Computed values

- CsMoO2F3 (space group Imma): DFT (r2SCAN) E_form -2.71 eV atom⁻¹